First-principles data

CsAuZn2 (R-3m) by DFT-PBEsol => electrical resistivity at 300 K 23.7 uOhm cm
Li3Pd4Pb (I4/mmm) by DFT-r2SCAN => electrical resistivity at 300 K 8.8 uOhm cm
Co2AlSi3 (P-4m2) by DFT-PBEsol => electrical resistivity at 300 K 18.2 uOhm cm
Nb2N3 (P-4m2) by DFT-r2SCAN => electrical resistivity at 300 K 68.0 uOhm cm
ThRh3 (Pm-3m) by DFT-r2SCAN => electrical resistivity at 300 K 12.6 uOhm cm [observed: resistivity 33.1 μΩ cm (AuCu3 type, polycrystal, 300 K, residual resistivity subtracted; about 2% off stoichiometry, Rh-poor)]
LiNi2P2 (I4/mmm) by DFT-PBEsol => electrical resistivity at 300 K 19.1 uOhm cm
NaNiCuP2 (I-4m2) by DFT-PBEsol => electrical resistivity at 300 K 13.5 uOhm cm
ordered Mg0.5Hg0.5Pd (P4/mmm) by DFT-PBEsol => electrical resistivity at 300 K 4.8 uOhm cm
SrPdH (P4/mmm) by DFT-PBEsol => electrical resistivity at 300 K 8.8 uOhm cm
CoNiSi4 (R-3m) by DFT-r2SCAN => electrical resistivity at 300 K 6.6 uOhm cm
BaRu2P2 (I4/mmm) by DFT-PBEsol => electrical resistivity at 300 K 19.6 uOhm cm
CaNiAsH2 (P-6m2) by DFT-r2SCAN => electrical resistivity at 300 K 18.4 uOhm cm